Calculated properties

Ti2CoSb in P21/m
functional: PET-OMat-S (machine-learned potential)
cell volume per atom: 17.2 Å3/atom